Task: estimate the PBEsol result for tetragonal Ni₄AgCuSn₂ (space group No. 123).
Answer: E_f -0.14 eV atom⁻¹

Q: What does LDA give for rhombohedral Mn₂Co₄SiSb (space group No. 166)?
A: The V/N is 11.5 Å³ per atom.